rhombohedral BaTiO3 [R3m], Ca on Ba's site by DD-RSH-CAM => nearest-neighbour distance d_NN of Ca (neighbour: O), charge +3 2.41 Å, off-center distance of the Ca dopant, charge state +3 0.39 Å, nearest-neighbour distance d_NN of Ca (neighbour: O), charge 0 2.43 Å, off-center distance of the Ca dopant, charge state 0 0.30 Å